Calculated properties

formula; case; functional; remark; distance from Hf to its nearest bonded O neighbour [Å]; max. Hf-O bond distance [Å]; distance from Hf to its nearest bonded F neighbour [Å]; max. Hf-F bond distance [Å]; Hf(surface)-F(adsorbate) bond distance [Å]
fluorinated monoclinic HfO2(-111), with 18.3 F per nm²; "surface Hf atom (bonded to 3 O and 4 F, and to F of the adsorbate; 2.1 Å below the adsorbate-free surface's top heavy atom) beside intact adsorbed HF, coverage 0.76 per nm²"; r2SCAN+rVV10; "the surface is metastable, as it has a lower form; a bond of the surface opens"; 1.97; 2.28; 2.02; 2.39; 2.25